crystal, system, functional, remark, migration volume ΔV_m = ∂E_m/∂P [Å^3], "strain derivative of the migration barrier for biaxial strain in the (001) plane (tensile positive), minimum over orientations [meV/%]", "maximum ∂E_m/∂ε_biax over orientations, (001) plane, tensile strain positive [meV/%]", "min. dE_m/dε over orientations (uniaxial stress ∥ [110], tensile ε > 0) [meV/%]", "(∂E_m/∂ε)_max over orientations, uniaxial stress along [110], tension positive [meV/%]"
cubic Y2O3, "v_Y-mediated Hf_Y diffusion, path: the lowest for long-range travel, charge -2", HSE06, a rival form or path lies close; not checked against measurements, 7.5, -277, 59, -153, 48